DFT results

## interstitial H in amorphous Sn-Zn oxide (Sn:Zn = 1:2), 154-atom sample no. 2, Fermi level at the conduction band minimum, against ½H2
DFT (r2SCAN) results
remark: a learned potential made the glass; not checked against measurements
formation energy at the energetically preferred site for net charge -1, taking only the hydride form for the -1 state: 0.36 eV
minimum formation energy across sites in the -1 charge state (O–H configuration with two electrons trapped nearby): -0.38 eV

## a-InGaZnO (In:Ga:Zn = 3:2:1), Ga atom (with a share of the trapped electrons; neighbours O at 1.86, 1.89 and 1.95 Å; nearest metal Zn at 2.71 Å; 1.67 Å from the defect) at an O vacancy (charge 0; the missing O was bonded to 2 In, 1 Ga and 1 Zn; nearest metals Zn at 1.5 Å, Ga at 1.7 Å, In at 2.2 Å, In at 2.7 Å and In at 3.2 Å)
DFT (r2SCAN) results
remark: a learned potential made the glass
s-electron gain inside the atomic sphere vs. the same atom with no defect: 0.07